First-principles data

Formula & Space group & Case & measured & Functional & Result \\
\hline
Bi2Te3 & Fdd2 & +1% biaxial strain in the (100) plane & unstrained Bi2Te3 (tellurobismuthite, R-3m): density 7.642 g/cm³ & DFT-PBEsol & lattice constant a 13.28 Å; b-axis lattice constant 14.18 Å; cell length c 7.359 Å; crystallographic density D$_{x}$ 7.678 g/cc; average nearest-neighbour interatomic distance 3.044 Å; shortest bond length from Bi to its first coordination sphere 3.005 Å \\
N$_{3}$Nb$_{2}$V & R32 & +0.8% uniaxial strain parallel to [1$\bar{1}$00] & - & WC & DOS within ~0.2 eV of E$_{F}$ 0.150 states/eV per atom \\
Co$_{12}$Mo$_{2}$TaW & P$\bar{6}$m2 & - & - & DFT-PBEsol & lattice constant a 5.052 Å; cell length c 8.095 Å; crystallographic density D$_{x}$ 11.73 g/cc; average nearest-neighbour interatomic distance 2.452 Å \\
AlKSe$_{2}$ & I$\bar{4}$2d & - & - & vdW-DF3-opt1 & electron band mass 0.25 mₑ \\
Al$_{2}$Co$_{3}$Ta$_{3}$ & R32 & - & - & MACE-MPA-0 (machine-learned potential) & elastic stiffness c44 44.79 GPa; polycrystalline Poisson's ratio ν (Hill average) 0.403; speed of sound (longitudinal, polycrystalline) 4.870 km s⁻¹; aggregate shear-wave velocity V$_{S}$ 1.964 km s⁻¹; elastic-constant Debye temperature T$_{D}$ 271.3 K \\
Cd$_{2}$MgTe$_{7}$Zn$_{4}$ & R3m & at 1 GPa & - & DFT-HSE06 & lattice constant a 4.418 Å; cell length c 76.28 Å; crystallographic density D$_{x}$ 5.424 g/cc; average nearest-neighbour interatomic distance 2.676 Å; shortest bond length from Te to its first coordination sphere 2.640 Å; d$_{max}$ from Te to its first coordination shell 2.808 Å \\
AgLa$_{2}$N$_{2}$O & C2/m & - & - & DFT-PBEsol & theoretical direct band gap 0.369 eV \\
Ge$_{4}$SSe$_{2}$Te & R3m & - & - & DFT-HSE06 & electron band mass 0.23 mₑ \\
orthorhombic Cd₄Hg₂SeSTe₄ & C222 & +1% (001) biaxial strain, out-of-plane dimension fixed & - & CAM-B3LYP & theoretical VBM–CBM gap 3.07 eV \\
C$_{2}$TaV$_{2}$ & C2/c & - & - & r²SCAN+D3(BJ)-ATM & DOS within ~0.2 eV of E$_{F}$ 0.521 states/eV per atom \\
Co$_{3}$IrTa$_{2}$ & R$\bar{3}$m & - & - & PBEsol+SOC & DOS within ~0.2 eV of E$_{F}$ 1.341 states/eV per atom; largest atomic spin magnetic moment 0.687 Bohr magnetons; largest absolute orbital contribution to an atom's magnetic moment 0.049 Bohr magnetons \\
C6H4Br2O2S & Pc & +2% biaxial strain in the (001) plane, other dimensions held & - & rVV10 & energy relative to the unstrained structure 0.859 meV per atom; average of the two in-plane principal stresses (tension taken as positive) 0.468 GPa \\